DFT results

Compound & Symmetry & System & Theory & Remark & Axial ¹⁹⁵Pt hyperfine coupling b (A∥ = a + 2b) [MHz] \\
\hline
diamond cubic Si & Fd-3m & Pt on Si's site next to Se on Si's site, charge 0, spin 1, about C3v symmetry, nucleus: Pt with 3 Si at 2.31 to 2.32 Å and 1 Se at 2.50 Å, part of the defect and with the most spin & PBEsol on HSE06 geometries & transition-metal guests' couplings missed their lab check; the ground state is unsure; a mean over unlike nuclei or directions; not a gapped ground state in this method; sensitive to the k-mesh; rough, as it's sensitive to the k-mesh; the orbital term is left out, and may be large & -54.1 \\